First-principles data

At the RPBE//rev-vdW-DF2 level, adsorbed CCHCCHCC on Ru(10-15) (remark: the same calculation in rev-vdW-DF2 missed its lab check) shows a formation energy referenced to gas-phase CH4 and H2 of 8.26 eV.

According to GGA-PBEsol, the band of the rock of NH2 bonded to Si (the 2nd highest in wavenumber of 3 such; one mode per cell) at the reacting site after the step N-H* + Hf(NEtMe)4 → N-Hf(NEtMe)3* + HNEtMe on β-Si3N4(0001) with 6.0 NH2 and 6.0 NH per nm² (1.5 nm² cell) (remark: not checked against measurements; the product may have lower forms; less sure, as it couples to atoms that were held; rough, from few k-points) has an IR intensity per cell summed over both in-plane directions of 1.5 km/mol.

At the HSE06 ΔSCF on r2SCAN+rVV10 geometries level, a C atom (in a molecule with no bond to the surface; bonded to H and 2 C; one of 5 alike) of intact adsorbed SiPh(OMe)3 on α-cristobalite SiO2(101) with 4.9 single silanols per nm² (coverage 0.61 per nm²) (remark: its lab check passed, but had no case like this) shows a C 1s binding energy (referenced to the vacuum level of the adsorbate-free surface, calibrated to one measured line) of 291.03 eV.

According to HISS + one-dimensional multiphonon theory with HSE06 coupling, interstitial Ta in monoclinic HfO2 (space group P21/c) (net spin 1 μB at charge -2 and 0 μB at charge -3) (remark: one charge is never the lowest (negative U); the carrier changes its orbital on the way; such values missed their lab check badly, and real capture can be far faster) has an electron capture cross section by direct multiphonon emission at room temperature for the defect in charge state -2 of 2.6e-22 cm².

At the optB88-vdW//rev-vdW-DF2 level, the reaction Ti(N(CH3)2)3(Cp)* → Ti(CH3NCH2)(N(CH3)2)2(Cp)* + H* on Al-terminated Al3Ti(110) (remark: the same calculation in rev-vdW-DF2 missed its lab check) shows an activation energy (E_a) relative to the adsorbed reactant state of 1.25 eV and an apparent activation barrier, referenced to the gas-phase reactant of 0.02 eV.

According to LAK on r2SCAN geometries, a Zn atom (bonded to 4 O; 2.79 Å from the defect) at interstitial H (charge -1; as a hydroxyl; nearest metals Zn at 2.4 Å, Zn at 2.5 Å, Zn at 2.6 Å, Zn at 2.8 Å and Ga at 2.8 Å) in amorphous Ga-Zn mixed oxide with a molar Ga-to-Zn ratio of 2:1 (remark: such values missed their lab check; a learned potential made the glass; metals trap two of the electrons, and in HSE06 such forms are almost never as stable as charge +1; includes a lasting rearrangement of the glass) has a QCC C_Q for Zn-67 of 11.9 MHz.

According to RPBE, a gold substitutional in Ir (remark: the same calculation in PBEsol missed its lab check) has an Ω_rel of 3.2 Å3, a strain derivative of the formation energy under tensile biaxial strain in the (111) plane of -100 meV/% and a strain coefficient of the formation energy for uniaxial stress along [100], tension positive of -30 meV/%.

According to GGA-PBEsol, Sc-substituted AlN in the layered hexagonal phase, kept flat, with Sc at 12.5% cation-site occupancy (zero external stress, random alloy modelled by one Al42Sc6N48 SQS) (remark: not checked against measurements) has a relative energy with respect to the wurtzite phase of 118.8 meV per formula unit.

At the HSE level, wurtzite AlN with In on 4.17% of the cation sites and Lu on 4.17% of the cation sites (stress-free, one quasi-random Al44In2Lu2N48 cell) (remark: the same calculation in r2SCAN+rVV10 missed its lab check) shows an electronic dielectric constant in the basal plane of 4.31 and an extraordinary component of the high-frequency dielectric tensor, E ∥ c of 4.48.

According to HSE, one H sitting in an O vacancy of amorphous In-Zn oxide having In:Zn = 5:1 (site with 3 In neighbours, averaged over 3 sites) (remark: a learned potential made the glass; not checked against measurements) has a ΔE_r per H, empty vacancy (charge +2) + H2(g) → filled vacancy (charge +1), Fermi level at the conduction-band minimum, negative = exothermic of -0.20 eV.

At the harmonic transition-state theory on rev-vdW-DF2 level, the reaction CH2CHCCHCHCHC* → CHCHCCHCHCHC* + H* on Rh(111) (remark: this method missed its lab check on barriers) shows a log10 of the rate constant of the forward reaction in s⁻¹ at 200 °C of 9.5, a log10 of the rate constant of the forward reaction in s⁻¹ at 300 °C of 10.1, a log10 of the rate constant of the forward reaction in s⁻¹ at 400 °C of 10.5 and a log10 of the reverse reaction rate per site in s⁻¹ at unit coverages and 300 °C of 8.1.

At the PBE0-D3(BJ)//ωB97X-D3(BJ) level, the reaction ScCl2I(g) → ScClI(g) + Cl(g) (remark: not checked against measurements) shows a bond strength (BDE, 0 K) of 5.10 eV.

At the PBEsol ΔSCF on r2SCAN+rVV10 geometries level, a surface Al atom (bonded to 6 Ru and 4 Al, and to Zr of the adsorbate; level with the adsorbate-free surface's top heavy atom) beside intact adsorbed Zr(NMe2)4 on bare, unpassivated (110) RuAl (1.00 nm⁻² coverage) (remark: its lab check passed, but had no case like this) shows an E_B(Al 2p3/2) − E_B(substrate Al 2p3/2) of 0.23 eV.

According to r²SCAN, an O atom (bonded to 3 Ga; 3.98 Å from the defect) at interstitial H (charge -1; as H on metal; nearest metals Ga at 1.5 Å, Ga at 2.5 Å, In at 2.5 Å, Ga at 3.0 Å and Ga at 3.2 Å) in amorphous In-Ga oxide (In:Ga = 1:5) (remark: such values missed their lab check; a learned potential made the glass; usually not the lowest form at this charge; includes a lasting rearrangement of the glass) has an oxygen-17 quadrupolar coupling C_Q of 6.46 MHz and an EFG asymmetry parameter η of 0.19.

According to optB88-vdW//rev-vdW-DF2, MoF5* + H* → MoF4* + HF* on Mo(110) (remark: this method puts whole depositions too far uphill) has a reaction energy for separately adsorbed reactants and products of 1.09 eV.

At the RPBE//rev-vdW-DF2 level, the reaction HN(CH3)2* → N(CH3)2* + H* on Al/Ni-terminated NiAl(110) shows an activation energy (E_a) relative to the adsorbed reactant state of 1.17 eV and an apparent activation barrier, referenced to the gas-phase reactant of 0.78 eV.

At the ωB97M(2)//PBE0-D3(BJ) level, the gas-phase reaction SnMe3(OH) → SnMe2(OH) + Me shows a DH_298 (bond dissociation enthalpy) of 293.3 kJ mol⁻¹.

At the r²SCAN level, a W vacancy in a stack of amorphous SiO2 between W(110) electrodes with 1.8 more O per nm² (in the electrode's outer plane at interface 1, at a site bonded to 2 O + 8 W, 8.8×10¹³ per cm²) (remark: one site in one model; not checked against measurements) shows a formation energy at the electrode's Fermi level (against bcc W) of 1.28 eV.

At the transition-state theory on r2SCAN+rVV10 level, the reaction O-H* + Hf(NO3)4 → O-Hf(NO3)3* + HNO3 on a-Al2O3 slab with 7.2 surface OH per nm² (surface cell area 1.11 nm², p = 10 Pa) (remark: this method missed its lab check on sticking probabilities; includes a surface proton's move; one patch of a glass that a learned potential made; other bonds change too; the slab has a lower form) shows a log10 of the site-normalised net rate (s⁻¹) at 150 °C, parallel reactions not considered of -0.7, a log10 of the site-normalised net rate (s⁻¹) at 250 °C, parallel reactions not considered of 2.4, a log10 of the site-normalised net rate (s⁻¹) at 350 °C, parallel reactions not considered of 3.8 and a log10 of the site-normalised net rate (s⁻¹) at 450 °C, parallel reactions not considered of 3.9.

According to r2SCAN-D4//ωB97X-D3(BJ), the gas-phase oxidative addition Pt(CH3)2 + NH3 → PtH(CH3)2(NH2) (remark: the same calculation in ωB97M-V missed its lab check on transition metals' reaction enthalpies; a species has a lower, rearranged form) has a ΔH_r(T = 298 K) of 0.1 kJ mol⁻¹.

According to GGA-PBEsol, the complex formed by a sulfur substitutional and a nitrogen substitutional in Ge (at the measured lattice, charge +1, C3v symmetry, local vibrational mode: the only one, 2-fold degenerate) has a harmonic vibrational frequency (64-site supercell, single k-point) of 574 cm⁻¹.

According to HSE, substitutional cadmium on the germanium site in zinc-blende GeSi has a r_min(Cd–Si), charge state q = 0 of 2.43 Å, a distance of the Cd atom from the lattice site, charge 0 of 0.06 Å, a r_min(Cd–Si), charge state q = -2 of 2.44 Å and a distance of the Cd atom from the lattice site, charge -2 of 0.02 Å.

At the HISS level, an O vacancy with one extra Cl atom near the interface between (001)-oriented bixbyite In2O3 and an amorphous Al2O3 overlayer (in the amorphous Al2O3, 1.9 Å away from interface 1) (remark: one site in one model; includes a wider rearrangement of the stack; a lower structure may be missing; not checked against measurements) shows a chlorine binding energy relative to the gas-phase atom (Fermi level at the valence-band maximum of In2O3 in the bixbyite structure, positive if favourable) of -1.45 eV, a binding energy relative to an isolated Cl atom with the Fermi level at midgap of bixbyite In2O3 (positive = bound) of 0.33 eV and a chlorine binding energy referenced to the isolated atom in the n-type limit (Fermi energy at the CBM of bixbyite In2O3, positive if favorable) of 2.10 eV.

According to r2SCAN-D4//ωB97X-D3(BJ), the gas-phase dissociative ionization e⁻ + BH3(NHMe2) → BH3⁺ + HNMe2 + 2 e⁻ (remark: not checked against measurements) has a thermochemical threshold E_th(0 K) of 13.28 eV.

At the PBE0-D3(BJ)//ωB97X-D3(BJ) level, the gas-phase ion-pair formation e⁻ + ZnCpMe → ZnCp⁺ + CH3⁻ + e⁻ (remark: not checked against measurements) shows a thermochemical threshold E_th(0 K) of 10.59 eV.

At the r2SCAN-D4/SMD//B3LYP-D4 level, the aqueous cleavage of the Zr-O bond of Zr(OH)3-OZr(OH)3 (a cluster model of ZrO2) by HF2⁻ with NH4⁺ (3 further explicit waters, etchant at 1 mol/L, its parts already together, a path on which the metal first binds the new group) (remark: this method missed its lab check; includes the metal's uptake of water; the metal may hold too few waters; forms with a further bridge, which can be much lower, were left out) shows a G(product complex) − G(separated reactants) at 25 °C of -99.1 kJ mol⁻¹.

According to r2SCAN-D4/SMD//B3LYP-D4 with no outer waters, the aqueous conversion of [Hg(C3H4N2)(OH)(H2O)]⁺ (T-shaped, singlet, ligand bound by 1 ring N, protonated at ring N) to [Hg(C3H4N2)(OH)]⁺ (linear, singlet, ligand bound by 1 ring N, protonated at ring N) (balanced by liquid water; ligand, in any protonation state: pyrazole) (remark: not checked against measurements) has a standard-state Gibbs free energy change (25 °C) of -1.8 kJ mol⁻¹.

According to GGA-PBEsol, perovskite CaTiO3 with 6 Ti replaced by Hf in a supercell of 8 formula units (single-domain crystal at 0 K modeled by one zero-stress SQS, strain held fixed, space group P1, pseudocubic lattice constants a ≤ b ≤ c) (remark: the same calculation in r2SCAN+rVV10 missed its lab check; the cell is polar, so this may be a frozen ferroelectric's response; r2SCAN+rVV10 overestimates undoped CaTiO3's permittivity) has a smallest principal component of the static permittivity tensor of 25.8, a second-largest eigenvalue of the total (electronic + ionic) dielectric tensor of 37.0 and a static dielectric constant κ along the highest-permittivity principal axis of 58.4.

At the r²SCAN level, a periodically ordered alloy containing 1 Te_Si per 16 Si lattice sites in Si (space group Fd-3m, No. 227) (electrically neutral F-43m cell of Si15Te, shear loading along [11-2] on (111), fully relaxed apart from the imposed shear) shows a stored elastic energy under 38.5% shear deformation of 212.7 meV atom⁻¹, a stored elastic energy under 42% shear deformation of 248.2 meV atom⁻¹ and a stored elastic energy under 45.5% shear deformation of 284.3 meV atom⁻¹.

According to r2SCAN-D4/SMD//B3LYP-D4, NH3-assisted hydrolysis of the Ga–N bond in the GaN cluster model Ga(OH)2(H2O)-NHGa(OH)2(H2O) in aqueous solution (with 3 extra water molecules treated explicitly, 1 mol L⁻¹ etchant, via hydrolysis) (remark: this method missed its lab check; includes the metal's uptake of water; the metal may hold too few waters; forms with a further bridge, which can be much lower, were left out) has a reactant-complex free energy at 25 °C, referenced to the free reactants of -34.7 kJ mol⁻¹, a Gibbs energy of the activated complex for gallium–nitrogen bond rupture minus that of the isolated reactants at 25 °C of 24.1 kJ mol⁻¹ and a G(product complex) − G(separated reactants) at 25 °C of -44.2 kJ mol⁻¹.

At the B2GP-PLYP-D3(BJ)//ωB97X-D3(BJ) level, the formation of the GeCl(NH2)2⁺/NH2⁻ ion pair in electron collisions with free GeCl(NH2)3 molecules (remark: not checked against measurements) shows a thermochemical threshold E_th(0 K) of 9.83 eV.

According to LAK on r2SCAN geometries, an O atom (bonded to 1 In and 3 Zn; 3.68 Å from the defect) at interstitial H (charge -1; as a hydroxyl; nearest metals Zn at 2.0 Å, In at 2.4 Å, In at 2.7 Å, In at 2.7 Å and In at 3.0 Å) in amorphous In-Zn mixed oxide with a molar In-to-Zn ratio of 1:1 (remark: such values missed their lab check; a learned potential made the glass; metals trap two of the electrons, and in HSE06 such forms are almost never as stable as charge +1) has an oxygen-17 quadrupolar coupling C_Q of 2.24 MHz.